According to DFT (PBE), a sheet of Bi3SbS6 (remark: doubtful) has an ionisation energy of 6.24 eV. At the PBE+SOC level, a 2D sheet of molybdenum ditelluride (MoTe₂) shows an ionisation energy of 4.74 eV. At the DFT (PBE) level, a 2D sheet of BiSb₅Se₃Te₆ shows an ionisation energy of 4.97 eV. According to DFT (PBE), a 2D sheet of gallium(II) sulfide (GaS) (strained +3.6% along both in-plane axes) has an ionisation energy of 6.06 eV. At the DFT (PBE) level, a sheet of Bi2BrICl4 (+0.5% biaxial strain in its plane) (remark: doubtful) shows an ionisation energy of 7.26 eV. At the PBE+D3 level, a sheet of GeSe (-1% biaxial strain in its plane) (remark: doubtful) shows an ionisation energy of 5.31 eV. At the HSE06@PBE level, a 2D sheet of antimony trisulfide (Sb₂S₃) (uniaxial Δa/a0 = +4.8% at fixed transverse dimensions, with a the shortest lattice vector) shows an ionisation energy of 6.13 eV. At the PBE0@PBE level, a 2D sheet of Zr₂Se₃S shows an ionisation energy of 6.46 eV. At the HSE06 hybrid DFT level, a sheet of ZrSSe (remark: doubtful) shows an ionisation energy of 6.21 eV. According to HSE06 hybrid DFT, a sheet of GaSe has an ionisation energy of 6.38 eV. According to rSCAN, a sheet of MoO2 has an ionisation energy of 6.99 eV. According to DFT (PBE), a sheet of ScSbSeSTe (+1% biaxial strain in its plane) (remark: doubtful) has an ionisation energy of 6.13 eV. At the rVV10 level, a 2D sheet of GeSb₂Se₂Te₂ (remark: doubtful) shows an ionisation energy of 5.97 eV. According to r2SCAN meta-GGA, a 2D sheet of ZrTiSeS₃O₂ (remark: doubtful) has an ionisation energy of 5.51 eV. According to DFT (PBEsol), a 2D sheet of tin disulfide (SnS₂) has an ionisation energy of 6.75 eV. According to HSE06 hybrid DFT, a 2D sheet of SnPtS₂Se₂ (strained +0.8% along both in-plane axes) has an ionisation energy of 6.18 eV. At the DFT (PBE) level, a 2D sheet of WMoS₄ (strained -1% along both in-plane axes) shows an ionisation energy of 5.76 eV. At the HSE06 hybrid DFT level, a sheet of BiSb3Te6 (+1.5% biaxial strain in its plane) shows an ionisation energy of 5.38 eV. According to BLYP, a 2D sheet of molybdenum disulfide (MoS₂) has an ionisation energy of 5.64 eV. At the HSE06 hybrid DFT level, a 2D sheet of chromium tribromide (CrBr₃) (strained +1% along both in-plane axes) shows an ionisation energy of 7.62 eV. At the HSE06@PBE level, a 2D sheet of CdSn₃O₄ (remark: doubtful) shows an ionisation energy of 5.11 eV. According to TPSS, a 2D sheet of Sn₃MgO₄ (strained +0.75% along both in-plane axes) (remark: doubtful) has an ionisation energy of 4.68 eV. At the DFT (PBEsol) level, a 2D sheet of Al₂SeS (remark: doubtful) shows an ionisation energy of 6.08 eV. According to SCAN, a 2D sheet of HfSSe (uniaxial Δa/a0 = -0.8%, with a the shortest lattice vector) has an ionisation energy of 5.91 eV. At the DFT (PBE) level, a 2D sheet of scandium chloride (ScCl₃) (lattice fixed to that of FeCl₃) shows an ionisation energy of 8.02 eV. At the TPSS level, a 2D sheet of ZrPtS₂Se₂ (+1.5% in-plane uniaxial strain perpendicular to the shortest lattice vector) (remark: doubtful) shows an ionisation energy of 5.46 eV. According to HSEsol, a 2D sheet of antimony sulfobromide (SbSBr) has an ionisation energy of 6.28 eV. According to HSE06@PBE, a 2D sheet of Ge₂PBr (uniaxial Δa/a0 = -2.4%, with a the shortest lattice vector) has an ionisation energy of 5.73 eV. According to r2SCAN meta-GGA, a sheet of SnGeO2 (remark: doubtful) has an ionisation energy of 5.94 eV. At the DFT (PBEsol) level, a sheet of In6TeS5 (remark: doubtful) shows an ionisation energy of 6.31 eV. At the DFT (PBEsol) level, a sheet of InBiNb2S4Se4 (remark: doubtful) shows an ionisation energy of 5.73 eV. According to DFT (PBE), a sheet of GeSb2Te4 (+1% uniaxial strain along a shortest lattice vector) (remark: doubtful) has an ionisation energy of 4.58 eV.